(010)-oriented orthorhombic MgBeSiO$_{4}$ surface (space group Cmcm) / r²SCAN / ionization energy 8.64 eV
(100)-oriented cubic AlAs$_{7}$ surface (space group P2$_{1}$3) / r2SCAN+rVV10 / ionization energy 5.05 eV
CaGeO3 wollastonite (space group P-1), (10-1) surface / r²SCAN / ionization energy 5.97 eV
(01-12)-oriented trigonal Cs$_{3}$H$_{2}$I surface (space group P-3m1) / r2SCAN+rVV10 / ionization energy 3.97 eV
(11-20)-oriented trigonal BeGaAsTe surface (space group P3m1) / r²SCAN / ionization energy 5.26 eV
(101)-oriented monoclinic Cs$_{6}$InGaSb$_{4}$ surface (space group P2$_{1}$/m) / r²SCAN / ionization energy 2.51 eV
(110)-oriented tetragonal MgGeN$_{2}$ surface (space group I-42d) / r²SCAN / ionization energy 5.53 eV
lithium nitrate(10-14) slab (space group No. 167) / r²SCAN / ionization energy 7.30 eV
(10-10)-oriented hexagonal BaHfSe$_{3}$ surface (space group P6$_{3}$/mmc) / r2SCAN+U / ionization energy 4.99 eV
Li2SiO3 (space group Cmc21), (100) surface / r²SCAN / ionization energy 6.18 eV
(0001)-oriented rhombohedral Nd$_{4}$Ti$_{3}$O$_{12}$ surface (space group R-3) / r²SCAN (remark: 4f levels left out) / ionization energy 5.88 eV
TiB2O5 (space group Amm2), (100) surface / r²SCAN / ionization energy 8.05 eV